Computed values

Task: estimate the r2SCAN+rVV10 result for trigonal SrMg2Bi2 (10-11) on a cubic Xe (111) substrate.
Answer: separation work 0.141 J m-2, smallest cross-interface atomic separation 3.61 Å and interface dipole 0.276 eV

Q: What does r2SCAN+rVV10 give for fcc Ni (110) on a tetragonal Fe2B (101) substrate?
A: The separation work is 5.41 J m-2, the smallest cross-interface atomic separation is 1.97 Å and the contact potential is 0.0477 eV.